DFT results

formula; case; theory; remark; log10 of the rate constant for desorption in s⁻¹ at 200 °C; log10 of the rate constant for desorption in s⁻¹ at 300 °C; log10 of the rate constant for desorption in s⁻¹ at 400 °C
Ir(MeCp)(chd) adsorbed on Ir(211); chd: 1,3-cyclohexadiene; detailed balance with unit sticking on rev-vdW-DF2; "this method missed its lab check on binding energies; some starts fell apart, so it may be short-lived"; -33.0; -23.8; -17.4
SiI4 adsorbed on Ni/Si-terminated NiSi(111); -; detailed balance with unit sticking on optB88-vdW//rev-vdW-DF2; "the same calculation in rev-vdW-DF2 missed its lab check on binding energies; some starts fell apart, so it may be short-lived"; 8.0; 9.5; 10.5
CH3F(ads) on CoAl(110) with Al/Co termination; -; detailed balance with unit sticking on optB88-vdW//rev-vdW-DF2; the same calculation in rev-vdW-DF2 missed its lab check on binding energies; 11.9; 12.1; 12.3
surface-bound HCl on IrSi (011) in the b < a < c axis setting, Si-terminated; -; detailed balance with unit sticking on rev-vdW-DF2; this method missed its lab check on binding energies; 10.9; 11.4; 11.7
AlHBr2/W(110); -; detailed balance with unit sticking on r2SCAN+rVV10//rev-vdW-DF2; "the same calculation in rev-vdW-DF2 missed its lab check on binding energies; some starts fell apart, so it may be short-lived"; -18.0; -12.0; -7.7
BI3/Mo(321); -; detailed balance with unit sticking on r2SCAN+rVV10//rev-vdW-DF2; "the same calculation in rev-vdW-DF2 missed its lab check on binding energies; an adsorbate has partly split; some starts fell apart, so it may be short-lived"; -12.0; -7.2; -3.8
F adatom on Al/Ni-terminated NiAl(110); -; detailed balance with unit sticking on optB88-vdW//rev-vdW-DF2; the same calculation in rev-vdW-DF2 missed its lab check on binding energies; -37.9; -28.8; -22.5
HCl adsorbate on Si-terminated RhSi(011) with the MnP structure (lattice axes b < a < c); -; detailed balance with unit sticking on optB88-vdW//rev-vdW-DF2; the same calculation in rev-vdW-DF2 missed its lab check on binding energies; 10.4; 11.0; 11.4
AlH2(iPr-amd) adsorbed on Al-terminated θ-CuAl2(001); iPr-amd: N,N'-diisopropylacetamidinate; detailed balance with unit sticking on optB88-vdW//rev-vdW-DF2; the same calculation in rev-vdW-DF2 missed its lab check on binding energies; 1.7; 5.2; 7.6
Al(MeCp)(CH3)2 adsorbed on Al/Sc-terminated Al3Sc(111); -; detailed balance with unit sticking on optB88-vdW//rev-vdW-DF2; "the same calculation in rev-vdW-DF2 missed its lab check on binding energies; some starts fell apart, so it may be short-lived"; 2.2; 5.0; 7.0
Al(Me-amd)Cl2 adsorbed on Al/Rh-terminated RhAl(110); Me-amd: N,N'-dimethylacetamidinate; detailed balance with unit sticking on optB88-vdW//rev-vdW-DF2; the same calculation in rev-vdW-DF2 missed its lab check on binding energies; 1.5; 4.8; 7.1
HCN/Cu(111); -; detailed balance with unit sticking on r2SCAN+rVV10//rev-vdW-DF2; the same calculation in rev-vdW-DF2 missed its lab check on binding energies; 9.8; 10.6; 11.2
SiH2F2 adsorbed on Ni-terminated δ-Ni2Si(100) (axes b < a < c); -; detailed balance with unit sticking on r2SCAN+rVV10//rev-vdW-DF2; the same calculation in rev-vdW-DF2 missed its lab check on binding energies; -5.7; -1.8; 0.9
ZrCl4 adsorbed on Si-terminated ZrSi2(021) (axes c < a < b); -; detailed balance with unit sticking on r2SCAN+rVV10//rev-vdW-DF2; the same calculation in rev-vdW-DF2 missed its lab check on binding energies; 1.0; 3.8; 5.8
CH3OH adsorbed on Si-terminated hexagonal MoSi2(10-11); -; detailed balance with unit sticking on rev-vdW-DF2; this method missed its lab check on binding energies; 10.4; 11.4; 12.1
AlCl3 on Al-terminated Al3Ti(110); -; detailed balance with unit sticking on optB88-vdW//rev-vdW-DF2; the same calculation in rev-vdW-DF2 missed its lab check on binding energies; -4.6; -1.0; 1.5
CH3 on N-terminated ε-TaN(10-11); -; detailed balance with unit sticking on RPBE//rev-vdW-DF2; the same calculation in rev-vdW-DF2 missed its lab check on binding energies; -7.7; -3.7; -0.8
NbI5 adsorbed on Si-terminated NbSi2(10-12); -; detailed balance with unit sticking on RPBE//rev-vdW-DF2; "the same calculation in rev-vdW-DF2 missed its lab check on binding energies; some starts fell apart, so it may be short-lived"; 2.8; 5.4; 7.2
HiPr-amd adsorbed on Co/Si-terminated CoSi2(110); HiPr-amd: N,N'-diisopropylacetamidine; detailed balance with unit sticking on rev-vdW-DF2; this method missed its lab check on binding energies; 2.6; 5.7; 7.8
CH3CH2OH/Co(0001); -; detailed balance with unit sticking on r2SCAN+rVV10//rev-vdW-DF2; the same calculation in rev-vdW-DF2 missed its lab check on binding energies; 8.5; 9.8; 10.6
H2 adsorbed on Mo/N-terminated β-Mo2N(001); -; detailed balance with unit sticking on optB88-vdW//rev-vdW-DF2; the same calculation in rev-vdW-DF2 missed its lab check on binding energies; 9.9; 10.7; 11.3
CH3NC(CH3)NCH2 adsorbed on Ru(10-15); -; detailed balance with unit sticking on r2SCAN+rVV10//rev-vdW-DF2; the same calculation in rev-vdW-DF2 missed its lab check on binding energies; -24.5; -17.0; -11.7
SiBrCl3 adsorbate on the silicon-terminated (111) face of TiSi2 in the C54 structure; -; detailed balance with unit sticking on r2SCAN+rVV10//rev-vdW-DF2; the same calculation in rev-vdW-DF2 missed its lab check on binding energies; 12.7; 13.3; 13.7
NH3(ads) on TiSi(210) (Si-term., b < c < a); -; detailed balance with unit sticking on r2SCAN+rVV10//rev-vdW-DF2; the same calculation in rev-vdW-DF2 missed its lab check on binding energies; 2.5; 4.7; 6.2